Calculated properties

compound & case & theory & remark & mean metal–ligand bond distance ⟨d⟩ in metal layer 7 numbered from the positive polar face [Å] & mean metal–ligand bond distance ⟨d⟩ in metal layer 8 numbered from the positive polar face [Å] \\
\hline
Pca2_1 Hf0.5Zr0.5O2 (011) slab in vacuum (8 cation layers) & polar axis c, Hf and Zr in alternate planes, at +3% biaxial strain, bare, faces named by its polarization as cut & r²SCAN+rVV10 & not checked against measurements; the film left that phase as it relaxed, and what it became depends on the search & 2.136 & 2.118 \\
Pca2_1 HfO2 (111) slab in vacuum (8 cation layers) & c as the polar axis, 4 O removed from each side per 45 Å² cell, 2 F added for every O removed & r²SCAN+rVV10 & not checked against measurements & 2.129 & 2.084 \\